First-principles data

Crystal & Case & Functional & Remark & Mean bond distance of the stretching bonds [Å] & Cartesian harmonic force constant k coupling the two atoms along their bond [eV/Å²] & Contribution of the assigned motion to the band [%] \\
\hline
amorphous SiO2 with 4.1 OH per nm² & band of the Si-O stretch of O bonded to Hf and Si (mixed with the Si-O stretch of OH bonded to Si; antisymmetric Hf-O stretch of O bonded to Hf and Si; the lower in wavenumber of 2 such; one mode per cell) at the reacting site after the step O-H* + O-HfCl3* → (O)2HfCl2* + HCl (earlier: HfCl4 binds at O-H and loses Cl as HCl), 1.5 nm² cell & r²SCAN+rVV10 & one small patch, and a learned potential made the glass; the product may have lower forms & 1.615 & 24.9 & 44 \\